We ran r2SCAN+rVV10 on cubic Ca3AsBr3 [Pm-3m] and found that its theoretical band gap E_g is 1.9 eV.
We ran r2SCAN on orthorhombic YCoSn [Pnma] (no spin) and found that its volume per atom is 20 Å^3/atom.
When orthorhombic BaCdSiS4 [Ama2] is calculated with r2SCAN, the mass per unit volume is 3.66 g cm⁻³, the energy relative to the most stable decomposition products is -10 meV atom⁻¹ and the crystal binding energy relative to isolated atoms is 4.16 eV atom⁻¹.
When the (001) tetragonal GdPt3Ge surface [P4mm] is calculated with RPBE, the C adsorption energy (RPBE) is 3.68 eV.